## AuCa3Si3 in C2/m, gold-197 Mössbauer spectra
DFT-r2SCAN results
Mössbauer quadrupole splitting of gold: 4.87 mm/s
electric field gradient (EFG) V_zz at gold nuclei: 45.9 ×10²¹ V/m²
Au quadrupolar asymmetry parameter η_Q: 0.01

## Ga3AuY2 in P3m1, gold-197 Mössbauer spectra
DFT-r2SCAN results
Mössbauer quadrupole splitting of gold: 2.65 mm/s
electric field gradient (EFG) V_zz at gold nuclei: 25.0 ×10²¹ V/m²
Au quadrupolar asymmetry parameter η_Q: 0.00

## Ir4Er3Ge13 in Pm-3n, iridium-193 Mössbauer spectra
DFT-r2SCAN results
Mössbauer quadrupole splitting of iridium: 0.74 mm/s
electric field gradient (EFG) V_zz at iridium nuclei: 4.83 ×10²¹ V/m²
Ir quadrupolar asymmetry parameter η_Q: 0.00

## AgIrMg2 in P4/mmm, iridium-193 Mössbauer spectra
DFT-r2SCAN results
Mössbauer quadrupole splitting of iridium: -2.62 mm/s
electric field gradient (EFG) V_zz at iridium nuclei: -17.0 ×10²¹ V/m²
Ir quadrupolar asymmetry parameter η_Q: 0.00

## Al11IrLa in C2/m, iridium-193 Mössbauer spectra
DFT-r2SCAN results
Mössbauer quadrupole splitting of iridium: 0.46 mm/s
electric field gradient (EFG) V_zz at iridium nuclei: 2.86 ×10²¹ V/m²
Ir quadrupolar asymmetry parameter η_Q: 0.47

## Zn2AuY5 in I4/mcm, gold-197 Mössbauer spectra
DFT-r2SCAN results
Mössbauer quadrupole splitting of gold: -0.18 mm/s
electric field gradient (EFG) V_zz at gold nuclei: -1.73 ×10²¹ V/m²
Au quadrupolar asymmetry parameter η_Q: 0.00

## Zn2Ir in Pnma, iridium-193 Mössbauer spectra
DFT-r2SCAN results
Mössbauer quadrupole splitting of iridium: -0.99 mm/s
electric field gradient (EFG) V_zz at iridium nuclei: -5.75 ×10²¹ V/m²
Ir quadrupolar asymmetry parameter η_Q: 0.86

## AuY4TeSe2 in P2/m, gold-197 Mössbauer spectra
r2SCAN+rVV10 results
Mössbauer quadrupole splitting of gold: 3.02 mm/s
electric field gradient (EFG) V_zz at gold nuclei: 24.7 ×10²¹ V/m²
Au quadrupolar asymmetry parameter η_Q: 1

## Mg8RuAu2 in Immm, 197Au Mössbauer spectrum
DFT-r2SCAN results
Mössbauer quadrupole splitting of gold: 0.43 mm/s
electric field gradient (EFG) V_zz at gold nuclei: 3.62 ×10²¹ V/m²
Au quadrupolar asymmetry parameter η_Q: 0.84

## La4PdAgAu2 in R-3m, 197Au Mössbauer spectrum
DFT-r2SCAN results
Mössbauer quadrupole splitting of gold: 0.15 mm/s
electric field gradient (EFG) V_zz at gold nuclei: 1.41 ×10²¹ V/m²
Au quadrupolar asymmetry parameter η_Q: 0.00

## AuLaSi2 in Cmcm, gold-197 Mössbauer spectra
DFT-r2SCAN results
Mössbauer quadrupole splitting of gold: -0.33 mm/s
electric field gradient (EFG) V_zz at gold nuclei: -3.02 ×10²¹ V/m²
Au quadrupolar asymmetry parameter η_Q: 0.52

## IrY5S4 in I4/mmm, iridium-193 Mössbauer spectra
DFT-r2SCAN results
Mössbauer quadrupole splitting of iridium: 2.08 mm/s
electric field gradient (EFG) V_zz at iridium nuclei: 13.5 ×10²¹ V/m²
Ir quadrupolar asymmetry parameter η_Q: 0.00

## Au2CaSr2 in P4/mbm, gold-197 Mössbauer spectra
DFT-r2SCAN results
Mössbauer quadrupole splitting of gold: 0.81 mm/s
electric field gradient (EFG) V_zz at gold nuclei: 6.98 ×10²¹ V/m²
Au quadrupolar asymmetry parameter η_Q: 0.79

## Ir2Y3 in R-3, iridium-193 Mössbauer spectra
DFT-r2SCAN results
Mössbauer quadrupole splitting of iridium: -3.11 mm/s
electric field gradient (EFG) V_zz at iridium nuclei: -18.1 ×10²¹ V/m²
Ir quadrupolar asymmetry parameter η_Q: 0.84

## Au2Rb6OCl2 in C2/m, gold-197 Mössbauer spectra
r2SCAN+rVV10 results
Mössbauer quadrupole splitting of gold: -0.36 mm/s
electric field gradient (EFG) V_zz at gold nuclei: -3.19 ×10²¹ V/m²
Au quadrupolar asymmetry parameter η_Q: 0.56

## AuPdSrSi2 in I-4m2, gold-197 Mössbauer spectra
DFT-r2SCAN results
Mössbauer quadrupole splitting of gold: 0.31 mm/s
electric field gradient (EFG) V_zz at gold nuclei: 2.93 ×10²¹ V/m²
Au quadrupolar asymmetry parameter η_Q: 0.00

## InIrCa in Pnma, iridium-193 Mössbauer spectra
DFT-r2SCAN results
Mössbauer quadrupole splitting of iridium: -1.59 mm/s
electric field gradient (EFG) V_zz at iridium nuclei: -9.11 ×10²¹ V/m²
Ir quadrupolar asymmetry parameter η_Q: 0.91

## Ga2IrNiFe2Mn2 in P-4m2, iridium-193 Mössbauer spectra
DFT-r2SCAN results
Mössbauer quadrupole splitting of iridium: -0.73 mm/s
electric field gradient (EFG) V_zz at iridium nuclei: -4.72 ×10²¹ V/m²
Ir quadrupolar asymmetry parameter η_Q: 0.12

## IrLa in Cmcm, iridium-193 Mössbauer spectra
DFT-r2SCAN results
Mössbauer quadrupole splitting of iridium: 2.89 mm/s
electric field gradient (EFG) V_zz at iridium nuclei: 18.7 ×10²¹ V/m²
Ir quadrupolar asymmetry parameter η_Q: 0.17

## In8IrY2 in P4/mmm, iridium-193 Mössbauer spectra
DFT-r2SCAN results
Mössbauer quadrupole splitting of iridium: 0.57 mm/s
electric field gradient (EFG) V_zz at iridium nuclei: 3.70 ×10²¹ V/m²
Ir quadrupolar asymmetry parameter η_Q: 0.00

## Al4AuBa2Ge3 in P-4m2, gold-197 Mössbauer spectra
DFT-r2SCAN results
Mössbauer quadrupole splitting of gold: -2.60 mm/s
electric field gradient (EFG) V_zz at gold nuclei: -24.5 ×10²¹ V/m²
Au quadrupolar asymmetry parameter η_Q: 0.00

## Au2Ag9Ba3 in Immm, gold-197 Mössbauer spectra
DFT-r2SCAN results
Mössbauer quadrupole splitting of gold: 1.96 mm/s
electric field gradient (EFG) V_zz at gold nuclei: 18.5 ×10²¹ V/m²
Au quadrupolar asymmetry parameter η_Q: 0.14

## Zn4AuY5 in P4/mmm, gold-197 Mössbauer spectra
DFT-r2SCAN results
Mössbauer quadrupole splitting of gold: -0.93 mm/s
electric field gradient (EFG) V_zz at gold nuclei: -8.80 ×10²¹ V/m²
Au quadrupolar asymmetry parameter η_Q: 0.00

## Ga2IrSr in Pmmn, iridium-193 Mössbauer spectra
DFT-r2SCAN results
Mössbauer quadrupole splitting of iridium: 1.05 mm/s
electric field gradient (EFG) V_zz at iridium nuclei: 6.74 ×10²¹ V/m²
Ir quadrupolar asymmetry parameter η_Q: 0.28

## InAuPt2 in I4/mmm, gold-197 Mössbauer spectra
DFT-r2SCAN results
Mössbauer quadrupole splitting of gold: -1.25 mm/s
electric field gradient (EFG) V_zz at gold nuclei: -11.8 ×10²¹ V/m²
Au quadrupolar asymmetry parameter η_Q: 0.00

## Au2Ag2Cu3 in C2/m, gold-197 Mössbauer spectra
DFT-r2SCAN results
Mössbauer quadrupole splitting of gold: 0.21 mm/s
electric field gradient (EFG) V_zz at gold nuclei: 1.99 ×10²¹ V/m²
Au quadrupolar asymmetry parameter η_Q: 0.12

## NiAs-type IrSb, iridium-193 Mössbauer spectra
DFT-r2SCAN results
Mössbauer quadrupole splitting of iridium: -1.98 mm/s
electric field gradient (EFG) V_zz at iridium nuclei: -12.9 ×10²¹ V/m²
Ir quadrupolar asymmetry parameter η_Q: 0.00

## Hf4AuC2Bi in P-6m2, gold-197 Mössbauer spectra
DFT-r2SCAN results
Mössbauer quadrupole splitting of gold: -4.89 mm/s
electric field gradient (EFG) V_zz at gold nuclei: -46.1 ×10²¹ V/m²
Au quadrupolar asymmetry parameter η_Q: 0.00

## LaIr4Si2 in P42/mnm, 193Ir Mössbauer spectrum
DFT-r2SCAN results
Mössbauer quadrupole splitting of iridium: -1.92 mm/s
electric field gradient (EFG) V_zz at iridium nuclei: -12.4 ×10²¹ V/m²
Ir quadrupolar asymmetry parameter η_Q: 0.23

## Zn3AuAg in Cmcm, gold-197 Mössbauer spectra
DFT-r2SCAN results
Mössbauer quadrupole splitting of gold: -1.88 mm/s
electric field gradient (EFG) V_zz at gold nuclei: -16.8 ×10²¹ V/m²
Au quadrupolar asymmetry parameter η_Q: 0.57

## ScPd4Au4 in I4/mmm, 197Au Mössbauer spectrum
DFT-r2SCAN results
Mössbauer quadrupole splitting of gold: -1.18 mm/s
electric field gradient (EFG) V_zz at gold nuclei: -11.1 ×10²¹ V/m²
Au quadrupolar asymmetry parameter η_Q: 0.12

## AuCu2Pt3 in P-3m1, gold-197 Mössbauer spectra
DFT-r2SCAN results
Mössbauer quadrupole splitting of gold: 0.27 mm/s
electric field gradient (EFG) V_zz at gold nuclei: 2.52 ×10²¹ V/m²
Au quadrupolar asymmetry parameter η_Q: 0.00